First-principles data

otherwise H-saturated 3C-SiC(001)-2×1 slab, reaction SiH4(g) → SiH3* + H* (dissociative adsorption) at the two atoms of one dimer (bare Si and bare Si), 1.52 nm² supercell | r²SCAN+rVV10 | d(Si–Si) at the TS (bond formed) 3.07 Å | TS distance between the H and Si atoms that become bonded 1.59 Å | transition-state interatomic distance of the Si–H bond broken in the reaction 1.80 Å | minimum possible magnitude of the imaginary frequency at the saddle point 260 cm^-1